First-principles data

Compound	Space group	System	Theory	Mean density of states in a window of roughly ±0.4 eV centred on E_F [states/eV per atom]
Ti5Ge3	P6_3/mcm	Sc substituting for Ge (ScGe), 1 of 12 replaced	r²SCAN+rVV10	0.761
ZrCuGe2	P4/nmm	Ag substituting for Cu (AgCu), 1 of 8 replaced	HSE06 hybrid DFT	0.323